Calculated properties

r²SCAN run on TaRuSi [Ima2] finished: L* (CIELAB colour) = 79, CIE a* = -3, b* = 3, C* = 4
r²SCAN run on HfNi6Ge4 [P-6m2] finished: per-atom electron population of the occupied Hf(5d) states = 3.1, mean energy of the filled hafnium 5d states measured from the Fermi level = -2.99 eV, per-atom electron population of the occupied Ni(3d) states = 8.9, mean energy of the filled nickel 3d states measured from the Fermi level = -2.31 eV, per-atom electron population of the occupied Ge(4s) states = 1.4, mean energy of the filled germanium 4s states measured from the Fermi level = -9.87 eV
r²SCAN run on La2Ni4AlSn3 [P-4m2], 119Sn Mössbauer spectroscopy finished: average isomer shift relative to CaSnO3 or SnO2 = 1.68 mm/s
r²SCAN+SOC run on RaZrN2 [P4/nmm] finished: VB spin splitting = 0.00 meV, k-linear spin-splitting coefficient of the valence band = 0.00 eV Å, spin splitting of the conduction band = 0.00 meV, CB spin-splitting coefficient α = 0.00 eV Å
r²SCAN run on Cs2SiH5F [I4mm] finished: average volume per atom = 17.8 Å³ per atom
r²SCAN+U run on Ra2NiF6 [I4/mmm] finished: per-atom electron population of the occupied Ni(3d) states = 8.2, band center ε_3d − E_VBM of occupied Ni states = -1.60 eV, per-atom electron population of the occupied F(2p) states = 5.8, band center ε_2p − E_VBM of occupied F states = -1.98 eV
r²SCAN run on Ca2GaTaO6 [P21/c] finished: energy separation ΔE to the next valence band = 0.00 eV
r²SCAN+rVV10 run on K3NpSn2S6 [C2/m] finished: average volume per atom = 26.1 Å³ per atom